Simulation summary

SiSn [P-6m2]
functional: PET-OMat-S (machine-learned potential)
largest normal-mode wavenumber at the simulation cell's Brillouin-zone center: 418.3 cm-1

(11-20) MnTe surface [P63/mmc], 6.2-Å-thick slab
functional: PBEsol
remark: not the ground state
specific surface energy: 0.7 J/m2

SiO2 [R32], Bi substitutional on Si (Bi_{Si}), 1-in-9 replacement
functional: LAK
remark: doubtful: it includes the strain energy of another functional's geometry
ΔE_sub: 7.7 eV

bcc Ta, substitutional Zr (Zr_{Ta}), with 12.5% zirconium
functional: PBE
density of states within about 0.4 eV of the Fermi energy: 1.420 states/eV per atom

(110) TaScGe4 surface [F222], 4.5-Å-thick slab
functional: PBE
mean nearest-neighbour distance: 2.575 Å
height difference between the highest and lowest nuclei in the film: 3.185 Å
shortest interatomic distance d_min: 2.558 Å

(11-20) SnSi2Ge3 surface [P3m1], 4.1 Å slab, dangling bonds saturated with H
functional: PBE
slab thickness between the outermost non-H nuclei: 2.195 Å
smallest separation between two non-hydrogen atoms: 2.361 Å

MoWO6 [Pm], sheet, 1L
functional: rev-vdW-DF2
cleaving energy: 0.3 J/m2

Al3Ru2Ni [P-3m1]
functional: r2SCAN
remark: doubtful: it includes the strain energy of another functional's geometry
mixing enthalpy with respect to Pm-3m RuAl and Pm-3m NiAl: -70.37 meV/atom